Simulation summary

amorphous Ge–Sb–Te (7 at.% Ge, 35 at.% Sb and 58 at.% Te)
functional: r²SCAN with HSE06's shift
remark: a learned potential made the glass; this method failed a lab check: Tauc gap, between like materials
calculated Tauc optical gap: 0.642 eV

amorphous silicon-tellurium-sulfur (30 at.% Si, 50 at.% Te and 20 at.% S)
functional: r²SCAN with HSE06's shift
remark: a learned potential made the glass; this method failed a lab check: Tauc gap, between like materials
calculated Tauc optical gap: 1.22 eV

amorphous Co–B–P–C (70 at.% Co, 6 at.% B, 17 at.% P and 7 at.% C)
functional: r²SCAN
remark: a learned potential made the glass
dens.: 7.768 g/cm^3
⟨CN⟩: 11.1
avg. bond length: 2.399 angstrom
formation energy per atom: -0.0187 eV per atom

amorphous Zr–Y–Si (64 at.% Zr, 20 at.% Y and 16 at.% Si)
functional: r²SCAN
remark: a learned potential made the glass
dens.: 5.705 g/cm^3
⟨CN⟩: 12.1
avg. bond length: 3.214 angstrom
formation energy per atom: -0.176 eV per atom

amorphous Al-Si-Y-O-N (cation ratio Al:Si:Y = 45:30:25, N/(N+O) = 0.12)
functional: r²SCAN
remark: a learned potential made the glass
zero-frequency dielectric constant: 9.90

amorphous Ta0.54La0.3Nb0.16Ox
functional: r²SCAN
remark: a learned potential made the glass
zero-frequency dielectric constant: 21.5

amorphous silicon-boron-carbon-nitrogen (21 at.% Si, 27 at.% B, 29 at.% C and 23 at.% N, 2.329 g/cc)
functional: r²SCAN
remark: a learned potential made the glass
zero-frequency dielectric constant: 8.91

amorphous Ge–Te–Se (5 at.% Ge, 44 at.% Te and 51 at.% Se)
functional: r²SCAN
remark: a learned potential made the glass
zero-frequency dielectric constant: 18.3

amorphous C95H5 at 3.017 g/cm³
functional: r²SCAN+rVV10
remark: a learned potential made the glass
Young's modulus (Y): 672 GPa
⟨CN⟩: 3.67
avg. bond length: 1.522 angstrom
formation energy per atom: 0.568 eV per atom
P: 6.8 GPa

amorphous Si-B-Zr-O-N (cation ratio Si:B:Zr = 69:18:13, N/(N+O) = 0.58)
functional: r²SCAN with HSE06's shift
remark: a learned potential made the glass
calculated Tauc optical gap: 3.62 eV
refractive index (633 nm): 1.912

amorphous Zn0.6W0.2In0.11Si0.09Ox
functional: r²SCAN
remark: a learned potential made the glass
zero-frequency dielectric constant: 11.5

amorphous tin-germanium-antimony-tellurium (10 at.% Sn, 50 at.% Ge, 10 at.% Sb and 30 at.% Te)
functional: r²SCAN+rVV10
remark: a learned potential made the glass
dens.: 5.683 g/cm^3
Young's modulus (Y): 43.0 GPa
⟨CN⟩: 3.40
avg. bond length: 2.685 angstrom
formation energy per atom: 0.0685 eV per atom